Calculated properties

Formula  Space group  System  Theory  Remark  Calculated energy gap [eV]
BaMg2Bi2  No. 164  at the lattice parameters of BaMg2Sb2  DFT (PBE)  -  0.59
Fe2Mn  No. 139  -  LAK  doubtful: it relaxed to a cell whose proportions differ from the given one's by over 8%  0.00
Ru2CoNiSi8  P4mm  -  DFT (PBE)  -  0.00
WSe3  P-421m  -  HSE03  -  0.00
ZnSiO3 (zinc metasilicate)  No. 44  [010] axis strained uniaxially by -3%  mBJ  -  4.37
ScTaCO  P-6m2  -  WC  -  0.00
AlPS2Te2  C2  -  GW (G₀W₀@PBE)  -  1.41
BiSb3SeTe5  No. 8  +2.4% isotropic strain within the (100) plane  HSE06@PBE  -  0.00